compound, space group, functional, stiffness coefficient c11 [GPa], stiffness coefficient c12 [GPa], stiffness coefficient c13 [GPa], stiffness coefficient c22 [GPa], stiffness coefficient c23 [GPa], stiffness coefficient c33 [GPa]
copper chromium oxide CuCrO2, "C2/m, #12", r2SCAN+U, 230, 77.5, 139, 265, 130, 495